First-principles data

At the r2SCAN+D3(BJ) level, TiPt₃SSe₇ (Pm) (under 3 GPa pressure) shows a longest distance from Se to its first shell of neighbours of 2.703 Å and a change in volume of -7.388 %.
At the PBEsol level, Hf₂Sn₂S₇Se (Cm) (+1% (001) biaxial strain) shows a longest distance from Se to its first shell of neighbours of 2.715 Å and a strain normal to the (001) plane of -0.432 %.
At the r2SCAN level, Ge₆Sn₂Se₇Te (Pm) (+1.5% (001) biaxial strain) shows a longest distance from Se to its first shell of neighbours of 3.262 Å and a strain normal to the (001) plane of -1.807 %.
According to PBE, Nb₂Mo₂Se₅S (Pm) (+2.4% (001) biaxial strain) has a longest distance from Se to its first shell of neighbours of 3.294 Å and a strain normal to the (001) plane of -0.549 %.